Simulation summary

The (010) surface of BaCa2F6 (Immm) (5.8 Å film) was studied in PET-MAD-S 1.6 (machine-learned potential), where its surface energy σ equals 0.85 J m-2. Within r2SCAN, the (110) SiO2 surface (I-4) (thickness t = 6.3 Å) (remark: doubtful: it includes the strain energy of another functional's geometry) is found to have a surface energy σ of 1.79 J m-2. Measurements on SiO2 (amorphous) find a mean surface energy of 0.26 J/m² (296 K, total surface energy (enthalpy), heat of solution). Within PET-OMat-S (machine-learned potential), the (100) ZrCoH3 surface (Cmcm) (thickness t = 7.1 Å) is found to have a surface energy σ of 1.43 J m-2. Within r2SCAN, the (11-20) NbTaC surface (P3m1) (thickness t = 6.3 Å) (remark: doubtful: it includes the strain energy of another functional's geometry) is found to have a surface energy σ of 3.49 J m-2. the (110) AgGaTe2 surface (I-42d) (thickness t = 8.9 Å) was studied in SevenNet-l3i5 (machine-learned potential), where its surface energy σ equals 0.22 J m-2. Within PBE, the (11-20) InAuCuSb surface (P3m1) (thickness t = 8.6 Å) is found to have a surface energy σ of 0.66 J m-2. Within PBEsol, the (100) Ag2CuSn surface (Pmn21) (thickness t = 4.6 Å) is found to have a surface energy σ of 0.84 J m-2. The (110) surface of B2 RhAl (Pm-3m) (4.2 Å film) was studied in PET-MAD-S 1.6 (machine-learned potential), where its surface energy σ equals 2.18 J m-2. Within PBEsol, the (010) LaAu surface (Cmcm) (thickness t = 11.4 Å) is found to have a surface energy σ of 0.81 J m-2. the (10-11) B6P surface (R-3m) (thickness t = 9.5 Å) was studied in r²SCAN+D3(BJ) (remark: doubtful: it includes the strain energy of another functional's geometry), where its surface energy σ equals 3.72 J m-2. Within r2SCAN, the (10-10) wurtzite GaSb surface (P63mc) (thickness t = 11.2 Å) is found to have a surface energy σ of 0.48 J m-2. Within PET-MAD-S 1.6 (machine-learned potential), the (110) MgWO4 surface (I41/amd) (thickness t = 9.5 Å) is found to have a surface energy σ of 0.59 J m-2. Within PBEsol, the (11-20) surface of Ga3P2As (P3m1) (3.9 Å film) is found to have a surface energy σ of 0.64 J m-2. Within r2SCAN, the (010) Zn2CdHg3Te6 surface (Cm) (thickness t = 20.1 Å) is found to have a surface energy σ of 0.17 J m-2. Within PBEsol, the (110) ScZrCu2 surface (P4/mmm) (thickness t = 6.8 Å) is found to have a surface energy σ of 1.59 J m-2. Within LDA, the (100) surface of CoCu (C2/m) (16.2 Å film) (remark: doubtful: it includes the strain energy of another functional's geometry) is found to have a surface energy σ of 2.25 J m-2. Within PBEsol, the (11-20) surface of LuScNi2Sb2 (R3m) (6.5 Å film) is found to have a surface energy σ of 1.55 J m-2. the (100) FeTeSe surface (Pmn21) (thickness t = 5.6 Å) was studied in PBE (remark: doubtful: it includes the strain energy of another functional's geometry), where its surface energy σ equals 1.07 J m-2. Within PET-MAD-S 1.6 (machine-learned potential), the (11-20) Pb2SeTe surface (R-3m) (thickness t = 6.7 Å) is found to have a surface energy σ of 0.53 J m-2. Within PBE, the (010) CoNi2Al2 surface (Imm2) (thickness t = 7.0 Å) is found to have a surface energy σ of 1.99 J m-2. Within PET-MAD-S 1.6 (machine-learned potential), the (10-10) B6N3As2P surface (P31m) (thickness t = 8.9 Å) is found to have a surface energy σ of -0.88 J m-2. the (10-10) WZ InP surface (thickness t = 10.8 Å) was studied in PET-OMAD-S+D3(BJ) (machine-learned potential), where its surface energy σ equals 0.87 J m-2. Experimentally, InP (F-43m) has a surface energy of 0.86 J/m² ((110) face, fracture surface energy). Within RPBE, the (001) surface of alpha-PbO2-type GeO2 (Pbcn) (9.6 Å film) (remark: doubtful: it includes the strain energy of another functional's geometry) is found to have a surface energy σ of 0.91 J m-2. the (111) PdPt3 surface (Pm-3m) (thickness t = 4.6 Å) was studied in LDA (VWN) (remark: doubtful: it includes the strain energy of another functional's geometry), where its surface energy σ equals 2.14 J m-2.